First-principles data

crystal & space group & system & theory & remark & result \\
\hline
α-Al₂O₃ & R3̄c & V_Al defect, net spin 2 μB at charge -1 and 1 μB at charge -2, in a metastable form at charge -1 & DD-r²SCAN & such values missed their lab check & vertical emission energy if radiative (electron capture at charge -1) 5.72 eV; vertical photoionization energy (electron release from charge -2) 9.02 eV; vertical emission energy if radiative (hole capture at charge -2) 1.13 eV; vertical photoionization energy (hole release from charge -1) 4.43 eV \\
monoclinic HfO₂ & - & nearest-neighbor Sn_Hf–V_O pair, on the O site with 3 Hf neighbours at a mean 2.08 Å, net spin 0 μB at charge 0 and 1 μB at charge -1 & DD-r²SCAN & the host also self-traps holes; such values missed their lab check & vertical emission energy if radiative (hole capture at charge -1) 4.14 eV; vertical photoionization energy (hole release from charge 0) 6.29 eV \\
diamond cubic Si & Fd-3m & Ni on Si's site, net spin 1 μB at charge +1 and 0 μB at charge 0 & HSE06 & the spin is unsure; such energies were too low in their lab check & vertical emission energy if radiative (electron capture at charge +1) 0.87 eV; vertical photoionization energy (hole release from charge +1) 0.27 eV \\
AlN & - & C_N defect, net spin 1 μB at charge 0 and 0 μB at charge -1 & DD-r²SCAN & this level is far from its measurements; such values missed their lab check & vertical emission energy if radiative (electron capture at charge 0) 3.55 eV; vertical photoionization energy (electron release from charge -1) 5.22 eV; vertical emission energy if radiative (hole capture at charge -1) 1.42 eV; vertical photoionization energy (hole release from charge 0) 3.10 eV \\
InGaZnO₄ & P2/m & nearest-neighbor N_O–V_O pair, with its cations ordered, on the O site with 2 Ga + 2 Zn neighbours at a mean 1.99 Å and the O site with 2 Ga + 2 Zn neighbours at a mean 1.99 Å, net spin 1 μB at charge +2 and 0 μB at charge +1, in a metastable form at charge +2 & DD-r²SCAN & the pair isn't bound at some charges; such values missed their lab check & vertical emission energy if radiative (electron capture at charge +2) 1.69 eV; vertical photoionization energy (electron release from charge +1) 3.82 eV; vertical emission energy if radiative (hole capture at charge +1) 0.26 eV; vertical photoionization energy (hole release from charge +2) 2.39 eV \\
4H-SiC & - & Rhᵢ defect, net spin 2 μB at charge +1 and 1 μB at charge 0, in a metastable form at charge 0 & r2SCAN & the spin is unsure; such energies were too low in their lab check & vertical emission energy if radiative (electron capture at charge +1) 0.41 eV; vertical photoionization energy (electron release from charge 0) 2.31 eV; vertical emission energy if radiative (hole capture at charge 0) 0.30 eV; vertical photoionization energy (hole release from charge +1) 2.20 eV \\
β-Si3N4 & P63/m & Au on Si's site, net spin 1 μB at charge 0 and 0 μB at charge -1 & r2SCAN & the spin is unsure; such energies were too low in their lab check & vertical emission energy if radiative (electron capture at charge 0) 3.57 eV; vertical photoionization energy (electron release from charge -1) 4.65 eV; vertical emission energy if radiative (hole capture at charge -1) 0.33 eV; vertical photoionization energy (hole release from charge 0) 1.42 eV \\
zinc-blende SiGe & F-43m & Y on Si's site, an ordered alloy, net spin 0 μB at charge +1 and 1 μB at charge 0 & HSE06 & such energies were too low in their lab check & vertical emission energy if radiative (electron capture at charge +1) 0.78 eV; vertical photoionization energy (hole release from charge +1) 0.31 eV \\
quartz (SiO₂) & P3₂21 & nearest-neighbor V_O–V_Si pair, net spin 0 μB at charge +2 and 1 μB at charge +1, in a metastable form at charge +1 & r2SCAN & one charge is never the lowest (negative U); an unsure charge correction; such energies were too low in their lab check & vertical emission energy if radiative (electron capture at charge +2) 1.47 eV; vertical photoionization energy (electron release from charge +1) 5.85 eV; vertical emission energy if radiative (hole capture at charge +1) 0.75 eV; vertical photoionization energy (hole release from charge +2) 5.14 eV \\